Calculated properties

Within ωB97M-V//ωB97X-D3(BJ), gaseous SiH(NH2) (name: amidohydridosilicon) (remark: not checked against measurements; more diffuse functions might bind the anion more; the ion is at best metastable) is found to have an adiabatic electron affinity EA_ad of -0.16 eV and an E(neutral) − E(anion) at the anion's equilibrium geometry of 0.06 eV.